| crystal | symmetry | case | functional | remark | net magnetic moment μ [μB/atom] |
|---|---|---|---|---|---|
| Mo₃Co | Immm | - | GGA-PBE | not the ground state | 0.00 |
| CrFe4 | C2/m | +3.6% uniaxial strain along [001] | DFT-LDA | - | 1.58 |
| grattarolaite (Fe₃PO₇) | - | - | r²SCAN | not the ground state | 1.36 |
| PbVO3 | P4mm | spins ferromagnetic | SCAN | - | 0.20 |
| FeTaO4 | P21/c | - | DFT-LDA | not the ground state | 0.77 |
| Li2TlVO4 | P2/c | - | r²SCAN | - | 0.00 |
| NiNaAgF₄ | I4mm | - | GGA-PBEsol | - | 0.29 |
| Fe3Co2Mn | P4/mmm | - | GGA-PBE | - | 2.00 |